DFT (r2SCAN) run on orthorhombic Al1 Hf1 N1 Ti2 (Cmcm, #63) finished: bulk modulus B = 155 GPa
DFT (r2SCAN) run on tetragonal Ge1 Nd1 Sc1 (I4/mmm, #139) finished: bulk modulus B = 71 GPa
DFT (r2SCAN) run on orthorhombic Be3 Ga2 Nb3 (Cmcm, #63) finished: bulk modulus B = 164 GPa
DFT (r2SCAN) run on Ti5N4 (P-3m1) finished: bulk modulus B = 252 GPa
DFT (r2SCAN) run on tetragonal Nb4 Ni4 P4 Ta1 (I4/m, #87) finished: bulk modulus B = 231 GPa
DFT (r2SCAN) run on hexagonal Ni₅P₄ (pentanickel tetraphosphide) (P6₃mc, #186) finished: bulk modulus B = 186 GPa
r2SCAN+rVV10 run on monoclinic Cu1 I1 La1 (C2/m, #12) finished: bulk modulus B = 28 GPa
DFT (r2SCAN) run on triclinic S1 Sc1 Se1 (P-1, #2) finished: bulk modulus B = 57 GPa
DFT (r2SCAN) run on ZnTiN2 (I-42d) finished: bulk modulus B = 172 GPa
r2SCAN+rVV10 run on cubic Ni5 S8 (F-43m, #216) finished: bulk modulus B = 93 GPa
DFT (r2SCAN) run on orthorhombic molybdenum nickel boride finished: bulk modulus B = 316 GPa
DFT (r2SCAN) run on LaBiO4 (C2/c) finished: bulk modulus B = 122 GPa
DFT (r2SCAN) run on cubic Ir7 Ru1 (Fm-3m, #225) finished: bulk modulus B = 373 GPa
DFT (r2SCAN) run on orthorhombic Co2 Te2 Y5 (Cmcm, #63) finished: bulk modulus B = 63 GPa
DFT (r2SCAN) run on orthorhombic Au2 Ba1 Pd3 (Cmmm, #65) finished: bulk modulus B = 108 GPa
DFT (r2SCAN) run on tetragonal Fe1 Ni12 Sn3 (P4/mmm, #123) finished: bulk modulus B = 191 GPa
DFT (r2SCAN) run on tetragonal ordered Mg₀.₂Cd₀.₈O (I-4, #82) finished: bulk modulus B = 111 GPa
DFT (r2SCAN) run on orthorhombic Ag1 Rb1 S3 Zr1 (Cmcm, #63) finished: bulk modulus B = 39 GPa
DFT (r2SCAN) run on triclinic Zn2 Zr13 (P-1, #2) finished: bulk modulus B = 97 GPa
DFT (r2SCAN) run on hexagonal Pd₂Ge finished: bulk modulus B = 168 GPa
r2SCAN+rVV10 run on Sc6ZnTe2 (P-62m) finished: bulk modulus B = 76 GPa
DFT (r2SCAN) run on monoclinic Ni1 Os1 Sb4 (P2₁, #4) finished: bulk modulus B = 109 GPa
r2SCAN+rVV10 run on Y4InTe3 (Pm-3m) finished: bulk modulus B = 64 GPa
r2SCAN+U run on MgSn(BO3)2 (R-3) finished: bulk modulus B = 154 GPa